Computed values

formula  symmetry  system  functional  remark  result
rhombohedral Au3Sn3Bi(0001) slab  R-3  film 12.1 angstroms in thickness  TM  doubtful: it includes the strain energy of another functional's geometry  surface energy 0.51 J/m2
orthorhombic CrIr5  Amm2  neutral chromium-on-iridium antisite (Cr_Ir) (site 1 of 5), 36-atom cell, Cr-rich growth conditions  PET-OMat-S (machine-learned potential)  -  formation energy -0.80 eV
tetragonal Ca2Ni3P4  P-4m2  neutral nickel-on-phosphorus antisite (Ni_P) (5-fold site), 36-atom supercell  DFT-PBEsol  -  density of states within about 0.4 eV of the Fermi level 0.540 states/eV per atom
trigonal Hf3S5Te  P31m  neutral hafnium vacancy (V_Hf), supercell size: 54 atoms, reference: pure elements  DFT-r2SCAN  doubtful: it includes the strain energy of another functional's geometry  formation energy 7.20 eV